{"compound": "InAlP2", "space_group": "I-42d", "system": "(101) surface", "method": "r2SCAN+rVV10", "specific surface energy [J m-2]": 1.21}
{"compound": "Ta5Nb4Cd3P6S6", "space_group": "P-62m", "system": "(0001)-oriented surface", "method": "r²SCAN", "specific surface energy [J m-2]": 0.34}
{"compound": "Na2BeSiSe4", "space_group": "C2/c", "system": "(223)-oriented surface", "method": "r²SCAN", "specific surface energy [J m-2]": 0.23}
{"compound": "Rb-Pt-Ga compound RbPtGa6", "space_group": "P4/mmm", "system": "(001)-oriented surface", "method": "r²SCAN", "specific surface energy [J m-2]": 0.69}
{"compound": "Ag2CdSnSe2S2", "space_group": "Pm", "system": "(011)-oriented surface", "method": "r2SCAN+rVV10", "specific surface energy [J m-2]": 0.47}
{"compound": "Zr-Ni compound Zr3Ni", "space_group": "Pnma", "system": "(111)-oriented surface, non-spin-polarized", "method": "r²SCAN", "specific surface energy [J m-2]": 1.87}
{"compound": "Tl2MgB4O10", "space_group": "P21/c", "system": "(100)-oriented surface", "method": "r²SCAN", "specific surface energy [J m-2]": 1.04}
{"compound": "Ga3O3N", "space_group": "R-3m", "system": "(11-20)-oriented surface", "method": "r²SCAN", "specific surface energy [J m-2]": 1.77}
{"compound": "CsBC7", "space_group": "P63/mmc", "system": "(0001)-oriented surface", "method": "PBEsol", "specific surface energy [J m-2]": 0.31}
{"compound": "molybdenum trioxide", "space_group": "R3c", "system": "(11-23)-oriented surface", "method": "r2SCAN+U", "remark": "may be polar", "specific surface energy [J m-2]": 0.85}
{"compound": "cesium calcium germanide (Cs6CaGe8)", "space_group": "Pa-3", "system": "(111)-oriented surface", "method": "r²SCAN", "specific surface energy [J m-2]": 0.17}
{"compound": "LiMgCuAl", "space_group": "I-4m2", "system": "(116) surface", "method": "r²SCAN", "specific surface energy [J m-2]": 0.98}